DFT results

1. epsilon-TaN (P-62m), Cr substituting for Ta (6-fold site), 11.1% Cr: TASK (remark: doubtful: the cells may differ in a second way, such as a distortion that only some of them made, so their differences needn't come from the stated change) density of states within about 0.4 eV of the Fermi level 0.212 states/eV per atom, spin polarisation near the Fermi level 42.37 %, net spin moment of the cell 2.168 μB, largest spin moment on one atom 2.919 μB
2. NaPoSeS (F222): DFT-HSE06 density of states within about 0.4 eV of the Fermi level 0.180 states/eV per atom
3. HfWC (P31m), neutral W self-interstitial, 27-atom cell: DFT-PBEsol density of states within about 0.4 eV of the Fermi level 0.443 states/eV per atom
4. Zr4AuIn3 (P4/mmm): rev-vdW-DF2 density of states within about 0.4 eV of the Fermi level 0.678 states/eV per atom